Simulation summary

Calculations on a surface Al atom (bonded to 6 Ru and 2 Al, and to F of the adsorbate; level with the adsorbate-free surface's top heavy atom; one of 2 alike) beside reacted NF3 (split into N (on Al and Ru) and 3 × F (on Al and Ru)) on clean RuAl(110) slab (adsorbate coverage of 1.00 per nm²) with r2SCAN ΔSCF on r2SCAN+rVV10 geometries (remark: its lab check passed, but had no case like this; other products may be lower) yield an Al 2p3/2 core-level shift with respect to the substrate line of 0.65 eV, an Al 2p3/2 CLS in the initial-state approximation, relative to the substrate peak of 0.62 eV and an Al 2p3/2 final-state shift vs. the substrate line of 0.03 eV.
With HSE06 ΔSCF on r2SCAN+rVV10 geometries, we obtain for a surface Al atom (bonded to 3 N, and to F of the adsorbate; 0.2 Å above the adsorbate-free surface's top heavy atom) beside reacted NF3 (split into N (on N) and 3 × F (on Al)) on clean AlN(101̄0) slab (adsorbate coverage of 1.08 per nm²) (remark: its lab check passed, but had no case like this; other products may be lower) an Al 2p3/2 core-level shift with respect to the substrate line of -0.20 eV.
With r2SCAN ΔSCF on r2SCAN+rVV10 geometries, we obtain for a surface Al atom (bonded to 6 Ni and 4 Al, and to F of the adsorbate; 0.1 Å above the adsorbate-free surface's top heavy atom) beside reacted WF6 (split into F5W (on Al and Ni) and F (on Al)) on bare NiAl(110) (coverage 1.08 per nm²) (remark: its lab check passed, but had no case like this; other products may be lower) an Al 2p3/2 core-level shift with respect to the substrate line of 0.42 eV, an Al 2p3/2 CLS in the initial-state approximation, relative to the substrate peak of 0.51 eV and an Al 2p3/2 final-state shift vs. the substrate line of -0.09 eV.
Calculations on a surface Al atom (bonded to 3 O, and to Cl of the adsorbate; 0.4 Å above the adsorbate-free surface's top heavy atom; one of 2 alike) beside the adsorbed product of the step HfCl3* → HfCl2* + Cl* (earlier: HfCl4 dissociates at its bond to Cl) on bare alpha-Al₂O₃ (0001) (adsorbate coverage of 0.73 per nm²) with HSE06 ΔSCF on r2SCAN+rVV10 geometries (remark: its lab check passed, but had no case like this; the product may have lower forms) yield an Al 2p3/2 core-level shift with respect to the substrate line of 0.49 eV.